Simulation summary

amorphous SiO2 slab terminated with OH at an areal density of 4.1 nm⁻², etch step (*O)SiF3 + PF3(g) → *OPF2 + SiF4(g) (PF3 breaking the last Si-O back bond; once the site has reacted with 2 HF), surface Si with pre-reaction bonds to F of 1.56, 1.57 and 1.57 Å and to O of 1.60 Å, of which the 1.60 Å one breaks, lateral cell area 1.45 nm² by HSE06-D3(BJ)//r2SCAN+rVV10 with a ωB97M-V cluster correction (remark: not checked against measurements; one patch of a glass that a learned potential made; one site of one small amorphous model; the surface is metastable, as it has a lower form) => adsorption energy E_ads before reaction (negative = exothermic) -0.34 eV, reaction energy from separated reactants to separated products 0.39 eV, relative energy of the adsorbed product state (separated reactants = 0) 0.12 eV
mono-H-terminated Si(100)-(2×1) (one H bonded to each dimer atom), etch step (*Si)2(*SiH)SiH + H2(g) → (*Si)2SiH2 + *SiH2 (H2 breaking the Si-Si dimer bond), surface unit cell of 1.18 nm² by HSE06-D3(BJ)//r2SCAN+rVV10 (remark: not checked against measurements) => E_ads before reaction (negative = bound) -0.06 eV, reaction energy with the separated reactants as the zero of energy -0.23 eV